Computed values

crystal  space group  functional  result  expt.
MnPt4Cu3  I4/mmm  r²SCAN  crystal density 15.48 g cm⁻³; energy relative to the most stable decomposition products 7 meV/atom; cohesive energy (E_coh) 5.04 eV atom⁻¹; DOS at the Fermi level 0.41 per eV per atom  -
stannite Cu2ZnSiTe4  -  r²SCAN  crystal density 5.71 g cm⁻³; energy relative to the most stable decomposition products 12 meV/atom; cohesive energy (E_coh) 3.11 eV atom⁻¹  density = 5.77 g/cm³ (stannite, 300 K, X-ray)
La3InC  Pm-3m  r2SCAN+rVV10  crystal density 6.32 g cm⁻³; energy relative to the most stable decomposition products 10 meV/atom; cohesive energy (E_coh) 5.07 eV atom⁻¹; DOS at the Fermi level 0.56 per eV per atom  -
Ho5AsS4  Immm  r²SCAN  crystal density 8.05 g cm⁻³; energy relative to the most stable decomposition products 5 meV/atom; DOS at the Fermi level 0.39 per eV per atom  -
Ba24Cr7O44(SeO4)  Cm  r²SCAN  crystal density 4.62 g cm⁻³; energy relative to the most stable decomposition products 18 meV/atom; cohesive energy (E_coh) 5.23 eV atom⁻¹  -
In24IrAs7Se24  Cm  r2SCAN+rVV10  crystal density 5.47 g cm⁻³; energy relative to the most stable decomposition products 94 meV/atom; cohesive energy (E_coh) 3.32 eV atom⁻¹  -
Tl6WO12  R-3  r²SCAN  crystal density 10.27 g cm⁻³; energy relative to the most stable decomposition products -3 meV/atom; cohesive energy (E_coh) 3.98 eV atom⁻¹  -
Ca3Ga2O6  I4/mmm  r²SCAN  crystal density 4.39 g cm⁻³; energy relative to the most stable decomposition products 68 meV/atom; cohesive energy (E_coh) 5.31 eV atom⁻¹  -
Li2BaGeTe4  I-42m  r²SCAN  crystal density 4.70 g cm⁻³; energy relative to the most stable decomposition products -9 meV/atom; cohesive energy (E_coh) 3.30 eV atom⁻¹  -
Sc3HfO6  P21/m  r²SCAN  crystal density 6.19 g cm⁻³; energy relative to the most stable decomposition products 99 meV/atom; cohesive energy (E_coh) 7.20 eV atom⁻¹; DOS at the Fermi level 0.08 per eV per atom  -
PtCuAl4  P4/mmm  r²SCAN  crystal density 6.15 g cm⁻³; energy relative to the most stable decomposition products 4 meV/atom; cohesive energy (E_coh) 4.58 eV atom⁻¹; DOS at the Fermi level 0.35 per eV per atom  -
wurtzite-derived Zn3WN4  -  r²SCAN  crystal density 7.41 g cm⁻³; energy relative to the most stable decomposition products -187 meV/atom; cohesive energy (E_coh) 4.35 eV atom⁻¹  -
Na3AlAs2  Ibam  r²SCAN  crystal density 2.82 g cm⁻³; energy relative to the most stable decomposition products -42 meV/atom; cohesive energy (E_coh) 2.76 eV atom⁻¹  density = 2.8 g/cm³ (orthorhombic, calculated from lattice parameters, X-ray)
LuZr5Ge4  Amm2  r²SCAN  crystal density 7.68 g cm⁻³; energy relative to the most stable decomposition products 36 meV/atom; cohesive energy (E_coh) 5.69 eV atom⁻¹; DOS at the Fermi level 0.73 per eV per atom  -
ordered ScIn0.75Al0.25  Im-3m  r²SCAN  crystal density 5.30 g cm⁻³; energy relative to the most stable decomposition products 57 meV/atom; cohesive energy (E_coh) 3.84 eV atom⁻¹; DOS at the Fermi level 0.33 per eV per atom  -
Ag4HgGe2S7  Cc  r²SCAN  crystal density 5.24 g cm⁻³; energy relative to the most stable decomposition products 3 meV/atom; cohesive energy (E_coh) 3.18 eV atom⁻¹  density = 5.321 g/cm³ (monoclinic, X-ray density)
CeB2C2  P4/mbm  r²SCAN  crystal density 5.56 g cm⁻³; energy relative to the most stable decomposition products -41 meV/atom; cohesive energy (E_coh) 6.84 eV atom⁻¹; DOS at the Fermi level 0.36 per eV per atom  -
zinc-blende AlP  F-43m  r2SCAN+rVV10  crystal density 2.35 g cm⁻³; cohesive energy (E_coh) 4.37 eV atom⁻¹  density = 2.4 g/cm³ (cubic, 300 K), cohesive energy = 4.26 eV per atom
YHg8Zn7O16  C2/m  r2SCANh  crystal density 9.03 g cm⁻³; energy relative to the most stable decomposition products 104 meV/atom  -
NaGa3Ge  I4mm  r2SCAN+rVV10  crystal density 5.07 g cm⁻³; cohesive energy (E_coh) 3.00 eV atom⁻¹; DOS at the Fermi level 0.164 per eV per atom  -
VNi4Ge  C2/m  r²SCAN  crystal density 8.83 g cm⁻³; energy relative to the most stable decomposition products 37 meV/atom; cohesive energy (E_coh) 4.76 eV atom⁻¹; DOS at the Fermi level 0.61 per eV per atom  -
Gd12BiNb3O28  C2/m  r²SCAN  crystal density 7.71 g cm⁻³; energy relative to the most stable decomposition products 5 meV/atom; cohesive energy (E_coh) 6.78 eV atom⁻¹  -
InAl2As3  Cc  r²SCAN  crystal density 4.44 g cm⁻³; energy relative to the most stable decomposition products 4 meV/atom; cohesive energy (E_coh) 3.58 eV atom⁻¹  -
Mn2AlSi  I4/mmm  r²SCAN  crystal density 5.31 g cm⁻³; DOS at the Fermi level 0.61 per eV per atom  -